titanium(IV) sulfide (TiS2) (space group P-3m1) (ε_biax = +3% in the (0001) plane) was studied in DFT (LDA) (remark: without LO-TO splitting), where its highest optical phonon frequency at Γ equals 366 cm-1.
CoReSi2 (space group P2_1) was studied in TPSS (remark: doubtful: it includes the strain energy of another functional's geometry), where its formation energy equals -0.44 eV per atom.
Within PET-MAD-S 1.6 (machine-learned potential), GaAl2N3 (space group Cm) (Cm order with 39% unlike pairs) is found to have a cell volume per atom of 10.7 Å^3/atom.
CaF2-type nickel disilicide (ε_[001] = -2.4%, uniaxial) was studied in LAK, where its density of states within about 0.2 eV of the Fermi energy equals 0.269 states/eV per atom, its mean Fermi velocity ⟨vF⟩ equals 6.602 10⁵ m/s, its total energy per atom referenced to zero strain equals 1.950 meV/atom and its uniaxial stress σ (positive in tension) equals -2.079 GPa.
Ce2RuFeSi2 (space group P-4m2) was studied in DFT (LDA) (remark: doubtful: it includes the strain energy of another functional's geometry), where its formation energy equals -0.64 eV per atom.
Cu2AgCo (space group Cmmm) was studied in EAM (force field), where its Hill shear modulus equals 31.21 GPa, its E_Hill equals 86.33 GPa, its Poisson's ratio (Voigt–Reuss–Hill average) equals 0.383, its polycrystalline longitudinal sound velocity equals 4.236 km/s, its polycrystalline shear wave velocity equals 1.844 km/s and its Debye temperature from elastic constants equals 261.8 K.
Within DFT (PBEsol), L11 CuNi is found to have a mass density of 9.451 g/cm³, a mean nearest-neighbour distance of 2.471 Å, a unit-cell parameter a of 2.471 Å, a lattice parameter c of 12.19 Å and a minimum distance from Ni to any other atom of 2.471 Å.
Within MACE-MPA-0 (machine-learned potential), ZrSc2MgO6 (space group P2_1/c) is found to have a cell volume per atom of 11.4 Å^3/atom.
Within rigid-ion Morse (force field), ZnMgO2 (space group R-3m) is found to have a Hill shear modulus of 106.7 GPa, an E_Hill of 267.1 GPa and a relative energy E_rel (reference: Pmm2 structure) of -117.2 meV/atom.
zinc blende SnGe was studied in PET-OMAD-S (machine-learned potential), where its Hill shear modulus equals 24.99 GPa, its E_Hill equals 64.09 GPa, its elastic stiffness constant C11 equals 71.87 GPa, its elastic stiffness constant C12 equals 37.76 GPa and its elastic stiffness constant C44 equals 32.27 GPa.
BaSrHf2O6 (space group P4/mmm) (P4/mmm order with 33% unlike pairs) was studied in HSE06@PBE, where its computed energy gap equals 5.44 eV.
Al3In2Sc2N7 (space group R3m) (ε_biax = -1% in the (0001) plane) was studied in CHGNet 0.3.0 (machine-learned potential), where its cell volume per atom equals 10.5 Å^3/atom.